Calculated properties

FeCo₂NiB₂ in Fmm2 by PET-OMat-S (machine-learned potential) -> formation energy per atom -0.25 eV per atom
Ir2Pt2GeSi3 in Pm, As substituting for Si (site 2 of 3), 8.33% As by DFT (r2SCAN) -> density of electronic states g(E) within roughly 0.4 eV on either side of the Fermi level 0.160 states/eV per atom
TiNbC₂ in P2/m by PET-OMAD-S (machine-learned potential) -> volume 10.5 Å^3/atom
PtPdSi₂(0 1 0) surface in Pmc2₁, 18.2 Å thick film by DFT (PBE) -> density of electronic states g(E) within roughly 0.2 eV on either side of the Fermi level 0.417 states/eV per atom
Tl₂CdSnTe₄(1 0 0) surface in I4̄2m, 8.7 Å thick film by PBE0@PBE -> IP 6.17 eV
ZnGeN₂ (zinc germanium nitride) in R3m by DFT (PBE) -> lowest zone-centre optic mode frequency (negative when imaginary) 121.0 cm^-1
CdMnTe2 in P3m1 by DFT (PBE) (remark: not the ground state) -> net magnetization 1.25 μB/atom
Pd3Pt3SiGe2 in Pm by DFT (r2SCAN) -> density of electronic states g(E) within roughly 0.4 eV on either side of the Fermi level 0.205 states/eV per atom, mixing enthalpy with respect to P1 PdPtGe and P1 PdPtSi 2.123 meV per atom
SrPbTi₂O₆ in Amm2, neutral V_O (site 2 of 4), 30-atom supercell, elemental reference states by DFT (PBE) (remark: doubtful: it includes the strain energy of another functional's geometry) -> formation enthalpy 4.62 eV
ordered InP₀.₅As₀.₅ in R3m, Pb_In (next to 1 As and 3 P), substitution level 1/14 by DFT (PBE) (remark: doubtful) -> total spin moment ms of the cell 0.239 Bohr magnetons, maximum spin magnetic moment on a single atom 0.021 Bohr magnetons
α-cobalt(0001) surface, 6.0 Å thick film by PW91 -> net magnetization 1.62 μB/atom
MgZnSSe in Pmm2 by DFT (PBE) -> lattice parameter a 4.021 Å, cell length b 4.056 Å, unit-cell parameter c 5.729 Å
AuCrO2 in R-3m, neutral Cr-on-Au antisite, 28-atom cell by DFT (PBE) -> total spin moment ms of the cell 26 Bohr magnetons, maximum spin magnetic moment on a single atom 3.776 Bohr magnetons
SnGeSi₈C₁₀ in C222 by GLLB-SC (remark: doubtful) -> directionally averaged hole effective mass (harmonic mean) 0.525 m_0
MgHfO₃ (magnesium hafnate) in R3̄ by DFT (PBEsol) (remark: doubtful: it includes the strain energy of another functional's geometry) -> formation energy per atom -3.19 eV per atom
CdZn2S2Se in Imm2, (100) surface, 6.0 Å film by HSE06@PBE -> theoretical direct gap Eg,dir 2.837 eV
Janus PtSSe in P3m1, sheet, 2 layers by PBE+D3(BJ) -> cleavage energy Ecl 0.71 J m⁻²
CdCl2-type CdBr2 in R-3m, sheet, 1 layer by MS2 -> E_vac − E_CBM 3.59 eV
Ge₇C in C2/m, neutral V_Ge (site 1 of 5), simulation box of 32 atoms by GFN1-xTB (tight binding) -> density of electronic states g(E) within roughly 0.4 eV on either side of the Fermi level 0.261 states/eV per atom
GaBP₂ in P3m1 by PBE+D3(BJ) (remark: doubtful: it includes the strain energy of another functional's geometry) -> formation energy per atom -0.12 eV per atom
AlGa2Nb3N8 in Pm by SevenNet-l3i5 (machine-learned potential) -> transverse wave speed cT in a polycrystalline solid 2.603 km/s, Debye temperature (elastic) 356.9 K
YSn3 in Pm-3m by DFT (PBEsol) (remark: doubtful: the k-mesh, or the interpolation on it, may be too coarse) -> density of electronic states g(E) within roughly 0.2 eV on either side of the Fermi level 0.454 states/eV per atom
MgZnO2 in R-3m by MACE-MPA-0 (machine-learned potential) -> formation energy per atom -2.13 eV per atom
Zr₂TiSnN₄Cl₄ in Fmm2, neutral Zrᵢ, simulation box of 36 atoms by PBE+D3(BJ) -> greatest distance moved by any host atom 0.939 Å
NaLiY₂O₄ in P2₁, neutral Na_Y (site 2 of 2), simulation box of 32 atoms by DFT (PBEsol) -> total spin moment ms of the cell 1.999 Bohr magnetons, maximum spin magnetic moment on a single atom 0.173 Bohr magnetons
B₆C₃SeS₂, nanosheet by SCAN (remark: doubtful) -> E_vac − E_CBM 3.31 eV
AlBP2 in P-4m2, Si substituting for P, 1 in 16 by PET-OMat-S (machine-learned potential) -> substitution energy E_sub 1.36 eV
β-germanium nitride(0001) surface in P6₃/m, 6.1 Å thick film by DFT (LDA) -> IP 6.48 eV
HfZrTi₂Si₈ in Cm, Mg_Ti, substitution level 1/4 by DFT (PBE) -> lattice parameter a 7.313 Å, cell length b 7.270 Å, unit-cell parameter c 7.342 Å, ⟨dNN⟩ (dopant site, 10-fold coordination) 2.736 Å, volumetric strain based on volume per atom 1.666 %
In₂Bi(112̄0) surface in P6̄m2, 8.1 Å thick film by DFT (r2SCAN) -> density of electronic states g(E) within roughly 0.2 eV on either side of the Fermi level 0.475 states/eV per atom
Cd₅S₂SeTe₂ in R3m by PET-MAD-S 1.6 (machine-learned potential) -> formation energy per atom -0.68 eV per atom
Hf2Sn2TeS3Se4 in P1 by DFT (PBE) -> theoretical energy band gap 0.78 eV